First-principles data

Q: What does optB88-vdW//rev-vdW-DF2 give for CHNH2* → CNH2* + H* on Al/Ni-terminated NiAl(110) (remark: not checked against measurements)?
A: The reaction energy relative to isolated adsorbed species, without coadsorbate interactions is 0.27 eV.

Q: What does DFT-r2SCAN give for an O atom (bonded to 1 In, 1 Ga and 1 Zn; to 2 In, 1 Ga and 1 Zn without the defect; 3.45 Å from the defect) at an O vacancy (charge +2; the missing O was bonded to 3 In and 1 Ga; nearest metals In at 2.4 Å, In at 2.6 Å, Ga at 2.7 Å, In at 3.0 Å and Zn at 3.6 Å) in underdense amorphous InGaZnO4 of density 4.75 g/cm³ (remark: not checked against measurements; a learned potential made the glass; the structure isn't a minimum in HSE06; includes a lasting rearrangement of the glass; without the cell's charged background, about 0.2 eV higher per unit of positive charge; with the core hole its sign may differ)?
A: The initial-state ΔBE(O 1s) vs. the O mean in the defect-free film is -0.40 eV and the O 1s binding energy shift in the initial-state approximation, relative to the same atom without the defect is -0.29 eV.

Q: What does optB88-vdW//rev-vdW-DF2 give for the reaction Al(C2H5)Cl2* → Al(C2H5)Cl* + Cl* on Al/Ir-terminated IrAl(110) (remark: this method puts whole depositions too far uphill)?
A: The reaction energy relative to isolated adsorbed species, without coadsorbate interactions is 0.11 eV.

Q: What does r²SCAN+rVV10 on rescaled r²SCAN geometries give for the bound B–vacancy pair, with the vacancy on the Al site, in TiAl (titanium monoaluminide) (space group P4/mmm) (remark: not checked against measurements; run without spin, though r2SCAN would give the crystal moments)?
A: The log₁₀(N_vac/N_host) for a trapped B fraction of 0.5 at T = 100 °C is -22.2, the log₁₀(N_vac/N_host) for a trapped B fraction of 0.5 at T = 400 °C is -13.2 and the log₁₀(N_vac/N_host) for a trapped B fraction of 0.5 at T = 800 °C is -9.1.

Q: What does LAK give for Hf5CuSb3 (space group P63/mcm) (at the r2SCAN equilibrium geometry)?
A: The specific Sharvin conductance, (0001) plane is 0.461 ×10¹⁵ S/m², the specific Sharvin conductance, (10-10) plane is 0.253 ×10¹⁵ S/m², the specific Sharvin conductance, (11-20) plane is 0.259 ×10¹⁵ S/m² and the specific Sharvin conductance, (10-11) plane is 0.403 ×10¹⁵ S/m².

Task: estimate the DD-RSH-CAM result for an arsenic interstitial defect (As_{i}) in diamond cubic elemental silicon (space group Fd-3m).
Answer: minimum As–Si interatomic distance in charge state +1 2.35 Å, minimum As–Si interatomic distance in charge state 0 2.28 Å and minimum As–Si interatomic distance in charge state -1 2.22 Å

Task: estimate the r²SCAN+rVV10 result for the etch step (*N)2(*NH)Si(OH) + HF(g) → (*N)(*NH)SiF(OH) + *NH (HF breaking the Si-N back bond (to *N)) on β-Si3N4(0001) with 6.0 OH and 6.0 NH per nm² (1.50 nm² cell) (remark: the surface is metastable, as it has a lower form; charges from the smooth valence density).
Answer: overall Bader (AIM) charge on the atoms of gas-phase origin with the products adsorbed on the surface -0.40 e

Q: What does transition-state theory on optB88-vdW//r²SCAN+rVV10 give for the reaction [C2H3O2]* + Ru(EtCp)(dmpd) → dmpd* + [C2H3O2]Ru(EtCp)* (Ru(EtCp)(dmpd) = (2,4-dimethylpentadienyl)(ethylcyclopentadienyl)ruthenium) at a full inhibitor layer of acetic acid (bound by AcOH + OH* → C2H3O2* + H2O; 3.4 per nm²) on a-SiO2 (4.1 OH/nm²) (supercell area 1.45 nm², p_gas = 10 Pa) (remark: not checked against measurements; a higher saddle may lie on the way; crowded by its periodic images; from a constrained structure, not a true saddle; one patch of a glass that a learned potential made; the slab has a lower form; with estimated vibrations)?
A: The lg(k/s⁻¹) for the reaction starting from the adsorbed state, 250 °C is -14.4.

Task: estimate the harmonic transition-state theory on optB88-vdW//rev-vdW-DF2 result for O loss from RuO(MeC(NMe)2)* on Ru(10-11) giving Ru(MeC(NMe)2)* + O* (Me-amd: N,N'-dimethylacetamidinate) (remark: the same calculation in rev-vdW-DF2 missed its lab check on barriers).
Answer: log₁₀ of the forward rate constant kf (s⁻¹) at 200 °C 9.6, log₁₀ of the forward rate constant kf (s⁻¹) at 300 °C 10.2, log₁₀ of the forward rate constant kf (s⁻¹) at 400 °C 10.6 and log10(k_rev/s⁻¹) at 300 °C, per site at unit coverages 9.9

Task: estimate the r²SCAN+rVV10 result for SiH2(NHtBu)2 adsorbed on hydroxylated monoclinic ZrO2(-111), with 4.5 bridging OH per nm² (intact molecule, surface coverage 0.75 nm^-2) (remark: a bond of the surface opens).
Answer: adsorbate net charge from Bader analysis 0.21 e and VL shift upon adsorption -0.31 eV

Q: What does DD-r²SCAN give for substitutional niobium on the hafnium site (NbHf) in monoclinic hafnium(IV) oxide (spin magnetic moments of 1 and 2 μB in charge states 0 and -1, respectively) (remark: such values missed their lab check)?
A: The photon energy of vertical emission on electron capture at charge 0, if radiative is 0.76 eV and the vertical photoionization energy for electron emission from charge state -1 is 2.68 eV.

Task: estimate the r²SCAN+rVV10//rev-vdW-DF2 result for the Langmuir–Hinshelwood step MoO2Cl2* + Si* → MoO2Cl* + SiCl* on the (110) surface of Mo precovered with 16.9 Si per nm² (in-plane cell area 1.12 nm²) (remark: the same calculation in rev-vdW-DF2 missed its lab check on clean surfaces' barriers; the surface itself rearranges; the layer rearranges into a higher form than its reference, and a lower one may exist; a ligand has nearly left the adsorbed molecule).
Answer: energy barrier measured from the isolated adsorbed reactants 0.78 eV

Task: estimate the ωB97X-D3(BJ) result for gaseous SbOCl⁻ (doublet, anion of: chlorooxoantimony).
Answer: stockholder (Hirshfeld) charge on Sb -0.01 e, stockholder (Hirshfeld) charge on O -0.57 e, stockholder (Hirshfeld) charge on Cl -0.42 e, Hirshfeld spin population ρ_spin(Sb) 0.72, Hirshfeld spin population ρ_spin(O) 0.24 and Hirshfeld spin population ρ_spin(Cl) 0.04

Task: estimate the CCSD(T)//ωB97X-D3(BJ) result for the gas-phase dipolar dissociation e⁻ + Cu(NH2) → Cu⁺ + NH2⁻ + e⁻ (remark: not checked against measurements).
Answer: thermodynamic energy threshold E_thr at 0 K 9.67 eV

Q: What does r²SCAN with spin–orbit coupling + Boltzmann transport with a constant mean free path give for VRh (space group P4/mmm) (r2SCAN structure) (remark: the same calculation in r2SCAN missed its lab check; the lattice has imaginary phonons at 295 K in one or more functionals)?
A: The normal Hall coefficient at 295 K (low field along a, negative for n-type conduction) is 0.896 ×10⁻¹⁰ m³/C, the ordinary Hall coefficient R0 in the low-field limit (T = 295 K, H ∥ c, negative for electrons) is 0.437 ×10⁻¹⁰ m³/C and the orientation-averaged normal Hall coefficient at 295 K (low field, negative for n-type conduction) is 0.743 ×10⁻¹⁰ m³/C.

Task: estimate the transition-state theory with Eckart tunneling on r²SCAN-D4//ωB97X-D3(BJ) result for the gas-phase protolysis Ni(CH2CHCH2)Cp + HI → Ni(CH2CHCH2)I + CpH (remark: the same calculation in ωB97M-V missed its lab check on rates).
Answer: base-10 logarithm of the limiting high-pressure rate constant k∞ in cm³ molecule⁻¹ s⁻¹ at 100 °C -16.2, base-10 logarithm of the limiting high-pressure rate constant k∞ in cm³ molecule⁻¹ s⁻¹ at 200 °C -15.6, base-10 logarithm of the limiting high-pressure rate constant k∞ in cm³ molecule⁻¹ s⁻¹ at 300 °C -15.3 and base-10 logarithm of the limiting high-pressure rate constant k∞ in cm³ molecule⁻¹ s⁻¹ at 400 °C -15.0

Q: What does DD-PBE0 on HSE06 geometries give for substitutional chlorine on the arsenic site (ClAs) in zinc-blende gallium monoarsenide (+1 charge state, S = 1/2, near-C3v symmetry) (remark: this charge is never the stable one)?
A: The spin population summed over all As atoms is 0.32 electrons, the spin population summed over all Cl atoms is 0.07 electrons and the spin population summed over all Ga atoms is 0.61 electrons.

Task: estimate the r²SCAN+rVV10 result for one H2O molecule in non-crystalline TiO2 (guest stationary in the most stable position of one cell, its centre 2.18 Å from the nearest atom of the empty glass, nearest guest–host pair H–O at 1.60 Å) (remark: a learned potential made the glass; for the intact gas, which may also react with the glass).
Answer: highest harmonic frequency of the guest (host atoms fixed) 3240 cm⁻¹, 2nd highest harmonic frequency from the guest-only partial Hessian 3150 cm⁻¹, 3rd largest harmonic wavenumber of the guest species with the host immobilized 1630 cm⁻¹, 4th highest harmonic frequency of the guest (host atoms fixed) 810 cm⁻¹, 5th highest harmonic frequency of the guest (host atoms fixed) 790 cm⁻¹ and 6th highest harmonic frequency of the guest (host atoms fixed) 650 cm⁻¹

Task: estimate the transition-state theory on RPBE//r²SCAN+rVV10 result for the reaction SiH3Cl(g) → SiH2Cl* + H* (dissociative adsorption) at the two atoms of one dimer (bare Ge and bare Ge) on otherwise H-covered Ge(001)-2×1 (2.56 nm² cell) (remark: r2SCAN+rVV10 missed its lab check on barriers).
Answer: log10 r (r in s⁻¹ per free site), from the gas phase at 1 Torr and 300 °C -3.7, log10 r (r in s⁻¹ per free site), from the gas phase at 1 Torr and 400 °C -2.8 and log10 r (r in s⁻¹ per free site), from the gas phase at 1 Torr and 500 °C -2.2

Task: estimate the DFT-r2SCAN result for ε1-Cu3Ge (space group Pmmn) (r2SCAN structure, axes a < c < b).
Answer: specific Sharvin conductance, (111) plane 0.794 ×10¹⁵ S/m²

Task: estimate the DFT-PBEsol result for a V_N defect in the TiN(001)–m-ZrO2(010)–TiN(001) sandwich (at interface 1 in the electrode's terminating plane, bound to 5 Ti, defect density 9.2×10¹³ per cm²) (remark: one site in one model; the oxide holds a little charge at the Fermi level; only its sign was checked against measurements).
Answer: ΔΦB,n (> 0 when the effective work function increases) -0.05 eV

Q: What does HISS give for F on O's site in amorphous In-Ga oxide (In:Ga = 2:1) (mean over sites, Fermi level at the conduction band minimum, against ½F2 and ½O2) (remark: a learned potential made the glass; not checked against measurements)?
A: The defect formation energy, q = +1 is -0.76 eV.

Q: What does DFT-r2SCAN give for O vacancy with added S near the amorphous HfO2/amorphous In2O3 interface (z = 0.6 Å into amorphous In2O3, with z = 0 at interface 1) (remark: one site in one model; includes a wider rearrangement of the stack; not checked against measurements)?
A: The binding energy of S relative to a free S atom (positive if bound), charge state +1 before and after binding is 2.79 eV.

Q: What does PBE0-D3(BJ)/SMD//B3LYP-D4 with 12 explicit outer waters give for the acid dissociation [Pb(C2H3N3)(H2O)5]²⁺ ⇌ [Pb(C2H2N3)(H2O)4]⁺ + H2O + H⁺ in water (ligand, in any protonation state: 1,2,4-triazole) (remark: the same calculation in ωB97M-V/SMD missed its lab check; the method's mean absolute error on like measurements is 2.2 log units)?
A: The −log Ka at 25 °C is 5.6.